Computed values

reaction Al(CH3CH(CH2)CH3)2(dmap)* → Al(CH3CH(CH2)CH3)(dmap)* + CH3CH(CH2)CH3* on Al/Ni-terminated NiAl(110), dmap: 1-dimethylamino-2-propoxide by RPBE//rev-vdW-DF2 (remark: the reactant is unbound in this method, so this means little) → activation barrier relative to the adsorbed reactant 0.56 eV
interstitially incorporated Ge in amorphous SiO$_2$, averaged over cells with only the lowest-energy site of each counted by PBEsol on r²SCAN geometries (remark: not checked against measurements; a learned potential made the glass) → charge-state transition level (+1/+2) referenced to the VBM 2.14 eV, charge-state transition level (0/+1) referenced to the VBM 2.52 eV
interstitial H near the interface of SiO2 on the polar faces of 4H-SiC, 4.1 Å into the amorphous SiO2 from interface 2, the C face, (000-1), of 4H-SiC against SiO2, bonded to 1 O at charge +1, bonded to 1 Si at charge -1 by r2SCAN (remark: one site in one model; shallow levels aren't counted) → equilibrium charge state for E$_F$ = E$_{VBM}$ of 4H-SiC 1 e, equilibrium charge state at E$_F$ = E$_C$ in 4H-SiC -1 e
SiH$_4$ adsorbate on a tetragonal MoSi$_2$(112) slab with Si termination and a pre-existing Mo adlayer of 19.4 atoms nm⁻², slab area 1.24 × 10⁻¹⁴ cm² per cell by rev-vdW-DF2 (remark: the surface itself rearranges; it may split as it lands) → minimum adsorbate–surface Si–Mo distance 2.60 Å, minimum adsorbate–surface H–Mo distance 1.79 Å, longest Si-H bond length in the adsorbate 1.88 Å
monoclinic ordered Ga$_{0.125}$Al$_{0.875}$N (space group Cm, #8), $\mathrm{Cr_{i}}$, chemically ordered alloy by DD-RSH-CAM → minimum Cr–N interatomic distance in charge state +3 2.01 Å, minimum Cr–N interatomic distance in charge state +2 2.03 Å, minimum Cr–N interatomic distance in charge state +1 2.12 Å, minimum Cr–N interatomic distance in charge state 0 1.96 Å
B2H6 adsorbed on bare β-Ga2O3(010), coverage 0.73 per nm², reacted: split into B2H5 (on O) and H (on Ga), 1 B-H bond opened by HSE06-D3//r²SCAN+rVV10 (remark: not checked against measurements; the surface is metastable, as it has a lower form; other products may be lower) → adsorption energy with surface reaction, referenced to the gas-phase molecule (exothermic negative) -2.68 eV
free pair of neutral beryllium and rhodium atoms, zero of energy at infinitely separated atoms, lowest electronic state obtained by scalar-relativistic Hartree-Fock (remark: not checked against measurements) → potential energy of interaction with the atoms 0.9 Å apart 49.04 eV, potential energy of interaction with the atoms 1 Å apart 30.18 eV, potential energy of interaction with the atoms 1.1 Å apart 18.93 eV, potential energy of interaction with the atoms 1.2 Å apart 11.64 eV, potential energy of interaction with the atoms 1.3 Å apart 6.921 eV, potential energy of interaction with the atoms 1.4 Å apart 4.009 eV
4H-SiC (space group P63mc), Sc on Si's site next to interstitial C, 4H polytype, charge -2, Cs symmetry by PBEsol at r²SCAN's lattice → C–C bond length at the defect 1.383 Å
aqueous-phase ligand exchange [Mn(HO$_2$)$_2$(H$_2$O)$_4$] + HO$_2$⁻ ⇌ [Mn(HO$_2$)$_3$(H$_2$O)$_3$]⁻ + H$_2$O, ligand, in any protonation state: peroxide by ωB97M-V/SMD//B3LYP-D4 with no outer waters (remark: this method missed its lab check; the method's mean absolute error on like measurements is 8.1 log units) → decadic logarithm of the complexation constant at 25 °C 4.7, standard Gibbs energy of reaction (Δ$_r$G°) at 25 °C -26.7 kJ/mol
ligand-exchange equilibrium [Bi(H$_2$O)$_8$]³⁺ + C$_2$H$_4$NO$_2$⁻ ⇄ [Bi(C$_2$H$_5$NO$_2$)(OH)(H$_2$O)$_3$]²⁺ + 4 H$_2$O in aqueous medium, ligand, in any protonation state: glycinate by LC-ωPBE-D3(BJ)/SMD//B3LYP-D4 with no outer waters (remark: the same calculation in ωB97M-V/SMD missed its lab check; the method's mean absolute error on like measurements is 8.8 log units) → decadic logarithm of the complexation constant at 25 °C 21.2
solid Ti(C5H5)2(OMe)Cl, Pbca molecular crystal, 8 f.u. per primitive cell by rev-vdW-DF2 (remark: this method missed its lab check on differences between like compounds; this functional's sublimation energies depend on the pseudopotentials) → ΔE$_{sub}$ (static, no vibrations) 115.4 kJ/mol, ΔH$_{sub}$(298 K) estimated as ΔE$_{static}$ − 2RT 110.5 kJ/mol, energy cost of breaking up the lattice into free molecules without geometry relaxation 121.6 kJ/mol, intramolecular energy change on going from the crystal conformation to the relaxed gas-phase conformation -6.2 kJ/mol
*CHCHCHCHCCHC + *O → *CCHCHCHCCHC + *OH on Ir(111) by harmonic transition-state theory on optB88-vdW//rev-vdW-DF2 (remark: the same calculation in rev-vdW-DF2 missed its lab check on barriers) → log10 of the forward rate coefficient in s⁻¹ per surface site at 200 °C, for unit coverages of the reactants -2.2, log10 of the forward rate coefficient in s⁻¹ per surface site at 300 °C, for unit coverages of the reactants 0.5, log10 of the forward rate coefficient in s⁻¹ per surface site at 400 °C, for unit coverages of the reactants 2.5, log10 of the reverse rate constant in s⁻¹ at 300 °C, per site at unit coverages 1.7
the reaction NH3* + I* → NH2* + HI* on Si-terminated MnP-type RhSi(011) (axes b < a < c) by rev-vdW-DF2 (remark: not checked against measurements) → surface reaction energy ΔE, each adsorbate in its own cell 1.24 eV
wurtzite GaN (0001) slab model (space group P63mc, 7 cation layers, no substrate), before adsorption by r²SCAN+rVV10 (remark: not checked against measurements) → effective coordination number (ECoN) of cation layer 7 from the positive polar face 3.7
Si-O bond breaking (silylated oxide or low-k film cluster: SiF$_3$-OSi(CH$_3$)$_3$, etching species: OH⁻, solvent: water), 3 extra explicit H2O, [etchant] = 1 M, associative pathway by B3LYP-D4/C-PCM (remark: this method missed its lab check) → G(top) − G(bottom) at 25 °C for the two points that set the ωB97M-V barrier 70.5 kJ/mol
β-Si3N4(0001) with 6.0 NH2 and 6.0 NH per nm², band of the antisymmetric N-H stretch of hydrogen-bonded NH2 bonded to Si (one mode per cell) at the reacting site before the step N-MoCl4* + NH3 → N-MoCl3(NH2)* + HCl (earlier: MoCl5 binds at N-H and loses Cl as HCl; one surface proton had also moved), 1.5 nm² cell by r²SCAN+rVV10 (remark: not checked against measurements) → integrated IR absorption intensity per cell, polarised along the surface normal 15 km/mol
loss of a C atom from CHC* to the Al/Sc-terminated Al$_3$Sc(111) surface, leaving CH* + C* by RPBE//rev-vdW-DF2 (remark: not checked against measurements; an adsorbed atom has sunk below the surface) → surface reaction energy ΔE, each adsorbate in its own cell -0.14 eV
elementary step CH$_3$C* + * → CH$_2$C* + H* on Mo(111) by optB88-vdW//rev-vdW-DF2 (remark: the same calculation in rev-vdW-DF2 missed its lab check) → activation barrier relative to the adsorbed reactant 0.38 eV
gaseous GeCl(NMe2)2⁺, singlet, cation of: chlorobis(dimethylamido)germanium by ωB97X-D3(BJ) → Ge-Cl internuclear distance 2.072 Å, Ge–N interatomic distance (central atom to ligand) 1.743 Å, ∠Cl–Ge–N 117 degrees, N-Ge-N bond angle 127 degrees
the asymmetric 48.9° grain boundary (1 -4 0)/(-10 -2 7) (Σ51) in L12 Al3Li by PBEsol (remark: not checked against measurements) → grain boundary energy 0.6 J/m²
amorphous indium-gallium oxide (1:2 In:Ga), Ga atom (bonded to 4 O; to 5 O without the defect; 2.82 Å from the defect) at interstitial H (charge -1; as H on metal; nearest metals Ga at 1.5 Å, Ga at 2.2 Å, Ga at 2.8 Å, Ga at 3.1 Å and Ga at 3.7 Å) by r2SCAN (remark: not checked against measurements; a learned potential made the glass; usually not the lowest form at this charge; includes a lasting rearrangement of the glass; without the cell's charged background, about 0.2 eV higher per unit of positive charge; with the core hole its sign may differ) → Ga 1s binding energy shift without final-state effects, relative to the Ga average in the defect-free film 0.22 eV, change in the atom's initial-state Ga 1s binding energy on introducing the defect 0.03 eV
gas-phase reaction GaCl2(NHtBu) → GaCl2 + NHtBu by a collision-limit estimate on r²SCAN-D4//PBE0-D3(BJ) (remark: not checked against measurements) → common logarithm of an upper bound on the high-pressure-limit rate constant in s⁻¹ at 200 °C -15.2, common logarithm of an upper bound on the high-pressure-limit rate constant in s⁻¹ at 300 °C -9.1, common logarithm of an upper bound on the high-pressure-limit rate constant in s⁻¹ at 400 °C -4.9
a 4-atom Ir cluster on α-cristobalite SiO2(101) with 4.9 single silanols per nm², lowest form found, unreacted with the surface by PBEsol (remark: the same calculation in r2SCAN+rVV10 missed its lab check; rests on an intact structure that is metastable against reacting with the surface) → E/atom above the bulk metal 3.74 eV, E$_{bind}$ per atom, free-atom reference (positive = stable) 4.63 eV, E$_{frag}$ (2 + 2 atoms, fragments adsorbed) 4.96 eV
tetragonal (P42/nmc) ZrO2 with Ge on 6.25% of the cation sites, clamped to the polar phase's (001) plane at +3% biaxial strain, in its own lowest orientation, one quasi-random Zr30Ge2O64 cell by r²SCAN+rVV10 (remark: this method missed its lab check; the tetragonal cell is distorted, and is tetragonal only on average) → E − E(monoclinic film) 36.5 meV per formula unit
cleavage of the Al–N bond by H$_2$SO$_4$ in water for the Al(OH)$_2$(H$_2$O)-NHAl(OH)$_2$(H$_2$O) cluster model of AlN, with 3 extra waters treated explicitly, 1 mol L⁻¹ preassembled etchant, metal first coordinates the incoming group by r²SCAN-D4/SMD//B3LYP-D4 (remark: this method missed its lab check; the change with temperature is unreliable; the metal has fewer neighbors than in many solids, so may react far more easily than its film; the metal may hold too few waters; ωB97M-V's barriers on metals are below measured ones; forms with a further bridge, which can be much lower, were left out) → lg(k/s⁻¹) per bond from Eyring theory at 80 °C and c(preassociated etchant) = 1 mol/L 0.1, lg(k/s⁻¹) per bond from Eyring theory at 160 °C and c(preassociated etchant) = 1 mol/L 2.7
OH(a) → H(a) + O(a) dissociation step on the Cu(111) facet by rev-vdW-DF2 (remark: this method missed its lab check) → activation barrier relative to the adsorbed reactant 1.64 eV
orthorhombic GeAsSe (space group Pnna, #52), $\mathrm{B_{i}}$ by r²SCAN+rVV10 with HSE06 band edges (remark: a lower state may be missing; the guest may have taken a host atom's site) → charge-state transition level (-1/+1) referenced to the VBM 1.44 eV, charge-state transition level (-1/+1) under the CBM 0.83 eV
Si(100)-(2×1), with one Cl on each dimer atom, O atom (in H2O, which has no bond to the surface; bonded to 2 H; donating an H bond to Cl) of reacted H2O2 (split into H2O (with no bond to the surface) and O (on Si)), coverage 0.85 per nm² by r²SCAN ΔSCF on r²SCAN+rVV10 geometries (remark: not checked against measurements; other products may be lower) → O 1s binding energy shift relative to the O atom bonded to H and O in gas-phase H$_2$O$_2$ -2.75 eV, initial-state part of the O 1s shift (relative to O bonded to H and O in gaseous H2O2) -1.01 eV, final-state (screening) part of the O 1s shift (relative to O bonded to H and O in gaseous H2O2) -1.74 eV
amorphous In-Ga-Zn oxide (In:Ga:Zn = 3:1:1), In atom (bonded to 5 O at 1.99 to 2.51 Å), defect-free, quenched sample 3 by r²SCAN with semicore states (remark: such values missed their lab check, which had only other elements; a learned potential made the glass) → QCC C_Q for In-115 -428 MHz
monoclinic (P21/c) HfO2 with La on 12.5% of the cation sites, Ge on 6.25% of the cation sites and compensating vacancies on 3.12% of the O sites, stress-free, one quasi-random Hf26La4Ge2O62 cell by PBEsol (remark: not checked against measurements; the monoclinic phase is strongly distorted) → shortest cell edge in the pseudocubic setting 5.150 Å, middle pseudocubic lattice parameter 5.171 Å, largest of the three pseudocubic cell lengths 5.346 Å
CHN$_4$ monoanion in an aqueous medium, singlet; ligand, in any protonation state: tetrazolate by ωB97M-V/SMD//B3LYP-D4 with no outer waters → HOMO eigenvalue -9.619 eV, E$_{LUMO}$ (possibly a diffuse state) 1.725 eV, continuum solvation energy -262.4 kJ/mol, dipole moment μ about the centre of mass 3.41 D
substitutional Ti on the W site with an adjacent H adatom in freestanding single-layer 2H-WSe$_2$ by r²SCAN+rVV10 (remark: the same atoms are lower as another defect; not checked against measurements) → formation energy when neutral (from hcp Ti, H2 gas and bcc W) -0.34 eV